Simulation summary

Compound	Symmetry	System	Method	Remark	Result
(111) surface of non-polar orthorhombic (Pbcn) HfO2	-	with water at a chemical potential of -1.0 eV from a free molecule's energy at 0 K, lowest termination found	r2SCAN+rVV10	this method missed its lab check	surface energy 1.03 J/m²
an isolated pair of neutral C and Cd atoms	-	lowest electronic state found, classical scattering by the repulsive part of the potential, C striking Cd at rest, by laboratory energy	scalar-relativistic r2SCAN	not checked against measurements	nuclear stopping cross-section S_n(E) at E = 111 eV 50.1 eV Å²; nuclear stopping cross-section S_n(E) at E = 332 eV 87.1 eV Å²; nuclear stopping cross-section S_n(E) at E = 1107 eV 142 eV Å²; nuclear stopping cross-section S_n(E) at E = 3321 eV 185 eV Å²
CuAu-type GaInAs₂	-	gallium-on-arsenic antisite defect, In and Ga in alternate (001) planes (the real alloy is mostly random), charge 0, atom: In with 3 As at 2.61 to 2.74 Å and 1 Ga at 2.75 Å, 2.7 Å from the defect	r2SCAN ΔSCF	such values missed their lab check, which had only other elements; one k-point can split like atoms by about 0.3 eV	change in indium 3d binding energy from its perfect-crystal value -0.11 eV; initial-state component of the indium 3d XPS chemical shift, referenced to the defect-free host 0.13 eV; final-state term of the In 3d CLS (referenced to the defect-free bulk) -0.24 eV
aqueous Zr-O scission with the HF/H₃O⁺ pair as the etchant (Zr(OH)₃-OZr(OH)₃ cluster for ZrO₂)	-	3 more waters included explicitly, 1 mol dm⁻³ etchant with its components already associated, metal first takes up the new ligand	ωB97M-V/C-PCM//B3LYP-D4	this method missed its lab check; includes the metal's uptake of water; the metal may hold too few waters; forms with a further bridge, which can be much lower, were left out	Gibbs free energy of the reactant complex relative to the separated reactants at 25 °C -174.6 kJ mol⁻¹; ΔG_TS1 relative to the sum of the isolated reactants (Zr–F bond making, T = 25 °C) -126.2 kJ mol⁻¹; ΔG(INT) relative to isolated reactants (bond unbroken, new metal-bound group other than H₂O, T = 25 °C) -228.7 kJ mol⁻¹; G_rel(TS2) at 25 °C (Zr–O bond rupture, isolated reactants = 0) -169.6 kJ mol⁻¹; Gibbs free energy of the product complex relative to the separated reactants at 25 °C -171.2 kJ mol⁻¹
amorphous In-Ga-Zn oxide (In:Ga:Zn = 4:2:3)	-	96 O atoms, defect-free, quenched sample 5	HSE06 on r2SCAN geometries	such values missed their lab check; a learned potential made the glass	mean absolute ¹⁷O quadrupolar coupling constant C_Q over all sites 3.52 MHz; site-averaged magnitude of the ¹⁷O NMR quadrupolar coupling C_Q (42 sites with 3 metal atoms in the first coordination shell) 4.79 MHz; site-averaged magnitude of the ¹⁷O NMR quadrupolar coupling C_Q (53 sites with 4 metal atoms in the first coordination shell) 2.54 MHz
gaseous WO(OH)4	-	-	PBE0-D3(BJ)	-	permanent dipole moment 3.40 D; HOMO level -9.10 eV; theoretical ΔE_HOMO-LUMO 6.43 eV; E_ZPE 152.4 kJ mol⁻¹; standard molar entropy at 298 K 386 J/(mol K); strongest IR band position (harmonic) 660 cm-1
CoSi	P213	free-standing 1.31 nm thick (100) film, 24 atomic layers, both faces Co/Si-terminated and cut 0.87 Å above the next Co/Si layer	RPBE on rescaled r2SCAN geometries	not checked against measurements	formation energy per atom relative to the parent bulk crystal at 0 K 0.181 eV atom⁻¹; excess energy normalized by the nominal surface area at 0 K 1.76 J/m²
SiH₂F/Mo(321)	-	-	r2SCAN+rVV10//rev-vdW-DF2	the same calculation in rev-vdW-DF2 missed its lab check	formation energy w.r.t. HF(g) + SiH₄(g) + H₂(g) -4.08 eV
Si dangling bond back-bonded to two N and one O near the Si₂N₂O/Si(001) interface	-	3.5 Å into the amorphous Si2N2O from interface 1, total charge 0, reaction: Si• + H2O → Si-OH + H	r2SCAN+rVV10	one path at one site in one model; the released atom ends up bonded, not free; not checked against measurements	E_IS relative to neutral DB + H₂O(g) -0.44 eV; apparent reaction barrier measured from the isolated neutral dangling bond and gaseous H₂O 0.69 eV; final-state energy, E_FS, with the bare neutral dangling bond and H₂O in the gas phase as the energy zero -0.54 eV
SiH2(NMe2)2 adsorbed on bare C54-TiSi2(001)	-	molecular adsorption, coverage 0.64 nm⁻²	r2SCAN+rVV10	the thin slab distorts; the surface is metastable, as it has a lower form	shortest Si(ads)–Si(surf) bond 2.38 Å; d_min(N_ads-Ti_surf) 2.19 Å; largest Δr(Si–N) upon adsorption 0.261 Å; largest Δr(Si–H) upon adsorption 0.071 Å; largest Δr(C–N) upon adsorption 0.029 Å
V_O in low-density a-InGaZnO₄ (5.53 g/cm³)	-	averaged over samples	HSE	a learned potential made the glass; not checked against measurements	percolation threshold energy for long-range hopping above the most stable site, charge state +2 1.43 eV
β-Si3N4(0001) with 6.0 NH2 and 6.0 NH per nm²	-	surface N atom (bonded to 2 Si, and to Al of the adsorbate; 1.5 Å below the adsorbate-free surface's top heavy atom) beside the adsorbed product of the step N-AlMeCl* + NH3 → N-AlCl(NH2)* + CH4 (earlier: AlMe2Cl monomer binds at N-H and loses Me as CH4), coverage 0.67 per nm²	r2SCAN ΔSCF on r2SCAN+rVV10 geometries	its lab check passed, but had no case like this; the product may have lower forms	N 1s BE (vs. E_vac of the adsorbate-free surface, one-point calibration to experiment) 399.93 eV; nitrogen 1s core-electron binding energy shift (ΔCEBE) from the same level in the substrate -0.49 eV; initial-state contribution to the N 1s core-level shift relative to the substrate peak -0.59 eV; N 1s final-state shift vs. the substrate line 0.10 eV
Si(100)-p(2×2) (clean, buckled dimers)	-	Si atom (in C4H13N2Si; bonded to H and 2 N, and to Si of the surface) of reacted SiH(NMe2)3 (split into C4H13N2Si (on Si) and C2H6N (on Si)), adsorbate coverage of 0.85 per nm²	r2SCAN ΔSCF on r2SCAN+rVV10 geometries	its lab check passed, but had no case like this; other products may be lower	Si 2p3/2 BE (vs. E_vac of the adsorbate-free surface, one-point calibration to experiment) 106.23 eV; silicon 2p3/2 core-electron binding energy shift (ΔCEBE) from the same level in the substrate 1.99 eV; initial-state contribution to the Si 2p3/2 core-level shift relative to the substrate peak 1.14 eV; Si 2p3/2 final-state shift vs. the substrate line 0.85 eV
Os(hcp)/W(bcc) interface in the (0001)/(110) orientation	-	bottom-up sequence, lattice matching 15:14 (surface cells), largest strain 1%, in-plane rotation of close-packed rows 11° per successive crystal	PBEsol + Landauer transport	the same calculation in r2SCAN missed its lab check; an idealized interface	area-normalized resistance 1.16 fΩ m²; electron reflection coefficient R (mean), bottom Os side incidence 66.2 %; mean electron reflection probability for incidence from the upper W 46.2 %; areal Landauer conductance 0.4841 ×10¹⁵ S/m²
alpha-quartz silicon(IV) oxide	P3₂21	chromium atom occupying a silicon lattice site, charge 0, spin 1, about C2 symmetry, nucleus: O with 2 Si at 1.61 Å, 3.53 Å from the atom with the most spin, mean of 2 alike	HSE	-	¹⁷O principal hyperfine coupling constant (smallest in magnitude) -0.37 MHz; intermediate-magnitude principal value of the ¹⁷O hyperfine tensor -0.43 MHz; largest-magnitude principal value of the ¹⁷O hyperfine tensor -1.22 MHz; core contribution to the ¹⁷O Fermi contact term 0.05 MHz
aluminium arsenide (AlAs)	-	interstitial oxygen (Oᵢ) diffusion, path: the lowest for long-range travel, charge -2	GGA-PBEsol	not checked against measurements	activation energy for migration 2.15 eV
4H-SiC (space group P6₃mc) in which As replaces 2.78% of the Si atoms (1.3×10²¹ cm⁻³)	-	periodic neutral impurity centers of 3m symmetry, pseudo-cubic site with a first shell of 4 C, pristine r2SCAN lattice vectors, non-SOC calculation	HSE06 on r2SCAN geometries	this method missed its lab check; another form is close in energy, and other methods may prefer it	height of the Fermi level above the valence band top 3.436 eV; electron conductivity effective mass 0.446 m₀; unscreened plasma frequency 2.04 eV
Ti_3 on monolayer h-BN	-	lowest-energy structure lying parallel to the surface	r2SCAN+rVV10	-	shortest Ti-Ti internuclear distance in the cluster 2.40 Å; nearest-neighbour distance to surface N 2.15 Å; net Bader charge of the cluster 1.49 e; m_s of the cluster (Hirshfeld, net) 2.1 Bohr magnetons; energy to detach the cluster from the support with its shape held frozen (positive if bound) 2.79 eV
amorphous hydrogenated silicon carbonitride (a-SiCN:H) containing 39 at.% hydrogen (Si₃₆N₂₂C₂₈H₅₄ model)	-	reaction Si-N + H2O → Si-OH + H-N of one molecule with one Si-N bond, one Si–N bond (1.77 Å) selected for a low-lying TS, with 2 N and 2 C on the attacked Si, and 1 H and 2 Si on the leaving N, whose other bonds make angles of 116° and 118° with it	transition-state theory on r2SCAN+rVV10	not checked against measurements; the glass is a bond-switching model; leaves out any barrier to the bond's final parting; no tunnelling or back reaction	log10(A/s⁻¹) at 25 °C (ZPE term included in A) 12.5; log10 of the reaction rate constant k in s⁻¹ at 400 °C, starting from the molecular precursor state beside the bond 5.7; log10(r/s⁻¹) for the per-bond rate r at 400 °C and an equilibrium gas pressure of 1 bar 2.2; log10(A/s⁻¹) at 400 °C (ZPE term included in A) 11.6; log10 of the reaction rate constant k in s⁻¹ at 900 °C, starting from the molecular precursor state beside the bond 7.9; log10(r/s⁻¹) for the per-bond rate r at 900 °C and an equilibrium gas pressure of 1 bar 3.4
β-gallia	-	mercury atom occupying a gallium lattice site, gallium site having 6 oxygen neighbours, mean distance 2.00 Å, excess of spin-up over spin-down worth 1 μB at charge 0 and 0 μB at charge -1	HSE06 + one-dimensional multiphonon theory	the host also self-traps holes; from an extrapolated curve; other routes probably dominate; near or past the s-wave limit, so it only shows fast capture; such values missed their lab check badly, and real capture can be far faster	direct multiphonon-emission cross section for valence-band hole capture at 300 K, q = -1 1.7e-15 cm²; direct multiphonon-emission cross section for valence-band hole capture at 150 K, q = -1 1.4e-15 cm²; direct multiphonon-emission cross section for valence-band hole capture at 450 K, q = -1 2.6e-15 cm²; C_p (300 K, direct multiphonon capture, defect charge q = -1 before capture) 1.1e-08 cm³/s; E_a of the hole-capture cross-section σ_p(T) around 300 K (initial charge state q = -1) 0.02 eV
gaseous aniline	-	C atom (bonded to H and 2 C; C-C 1.39 Å; the higher in binding energy of 2 such; one of 2 alike), molecule in isolation	r2SCAN on r2SCAN+rVV10 geometries	-	C Bader charge (ground state) 0.06 e; Bader charge on C in the core-hole state, including the charge of the hole -1.23 e
gas-phase dissociation PdCp(allyl) → Pd(allyl) + Cp	-	-	B2GP-PLYP-D3(BJ)//ωB97X-D3(BJ)	not checked against measurements	bond strength (BDE, 0 K) 3.47 eV
ZrCuSiAs	P4/nmm	r2SCAN structure	LAK + Boltzmann transport with a constant mean free path	the same calculation in r2SCAN missed its lab check; so anisotropic that a polycrystal's value can lie far from the mean	n_H(295 K) from the magnitude of the mean Hall coefficient 0.944 ×10²² cm⁻³; μ_Hall/ℓ (T = 295 K, MFP ℓ in nm) 2.10 cm²/(V s)
polar o-HfO₂ (Pca2_1) with a cation sublattice that is 6.25% W and 3.12% vacant, the vacancies compensating the W	-	stress-free, Hf₂₉W₂O₆₄ SQS supercell, one configuration	r²SCAN	not checked against measurements	bulk modulus K (VRH) 168 GPa; G_VRH 101 GPa
HfO2 on GaN(0001)	-	O atom (bonded to 4 Hf at 2.07 to 2.28 Å; 4.8 Å into the amorphous HfO2 from the interface at the Ga face (0001) of GaN) in a stack	PBEsol ΔSCF on HSE06 geometries	atoms' shifts narrowly missed their lab check; one small model of the interface	O 1s CLS vs. mean BE inside a-HfO₂ 0.15 eV; initial-state ΔBE(O 1s) vs. mean line in the a-HfO₂ interior 0.12 eV; core-hole screening contribution to the O 1s shift with respect to the average line in the interior of the amorphous HfO₂ 0.03 eV
amorphous 1:1:4 indium-gallium-zinc oxide	-	Zn atom (neighbours O at 1.91, 2.02 and 2.03 Å; H at 1.67 Å; nearest metal Zn at 2.86 Å; 1.67 Å from the defect) at an O vacancy holding two H (charge 0; as two H on metals; the missing O was bonded to 1 Ga and 2 Zn; nearest metals Zn at 1.8 Å, Zn at 1.9 Å, Ga at 2.4 Å, Zn at 3.3 Å and Ga at 3.3 Å)	LAK on r2SCAN geometries	such values missed their lab check; a learned potential made the glass	⁶⁷Zn quadrupole coupling C_Q (eQV_zz/h) 17.5 MHz; asymmetry parameter of the nuclear quadrupole interaction 0.03
inward diffusion of N at the Ir(111) surface	-	the most weakly bound atom of an adsorbed layer of 5.2 N atoms/nm² (3 per cell), with the others left on the surface, from its most stable site up to 2.15 Å deep to that 2.15 to 4.3 Å deep	rev-vdW-DF2	not checked against measurements	overall activation barrier E_a (not ZPE-corrected) 2.94 eV; ZPE correction to E_a -0.03 eV; pre-exponential factor at 300 °C 8.8e+12 s⁻¹
Hf2GaSb3	P-4m2	r2SCAN structure	r2SCAN + Boltzmann transport with a constant mean free path	not checked against measurements	transverse orbital magnetoresistance Δρ/ρ at Bλ = 100 T nm (averaged over three axes) 1.0 %; transverse orbital magnetoresistance Δρ/ρ at Bλ = 1000 T nm (averaged over three axes) 48 %; relative resistivity change from orbital motion in a longitudinal magnetic field, averaged over three axes at Bℓ = 100 T nm 0.34 %; relative resistivity change from orbital motion in a longitudinal magnetic field, averaged over three axes at Bℓ = 1000 T nm 13 %
gas-phase dissociative ionization e⁻ + Hf(OMe)4(CO) → Hf(OMe)3(CO)⁺ + OCH3 + 2 e⁻	-	-	PBE0-D3(BJ)//ωB97X-D3(BJ)	not checked against measurements	thermodynamic threshold energy at 0 K 9.82 eV
amorphous Al2O3 on amorphous In3GaZn2O8	-	O atom (bonded to 3 Al at 1.74 to 2.02 Å; 4.8 Å from the defect's centre; 0.2 Å into the amorphous Al2O3 from the interface) at an O vacancy with added NH (charge 0; 1.1 Å into the amorphous In3GaZn2O8 from the interface) in a stack	HSE	one small model of the interface	q_IAO(O) in the ground state -0.91 e
amorphous 2:1:1 indium-gallium-zinc oxide	-	O atom (bonded to 3 In and 1 Zn; 3.86 Å from the defect) at an O vacancy holding two H (charge +2; as one H on metal and a hydroxyl; the missing O was bonded to 4 In; nearest metals In at 2.0 Å, In at 2.3 Å, In at 2.4 Å, In at 2.7 Å and In at 3.6 Å)	LAK on r2SCAN geometries	such values missed their lab check; a learned potential made the glass	¹⁷O quadrupolar coupling constant C_Q -1.98 MHz
In₂O₃ in the amorphous state	-	In atom (bonded to 6 O; 3.25 Å from the defect) at interstitial H (charge -1; as H on metal; nearest metals In at 1.9 Å, In at 2.0 Å, In at 2.9 Å, In at 3.0 Å and In at 3.2 Å)	r²SCAN	such values missed their lab check, which had only other elements; a learned potential made the glass; usually not the lowest form at this charge	C_Q(¹¹⁵In) -296 MHz; asymmetry parameter of the nuclear quadrupole interaction 0.80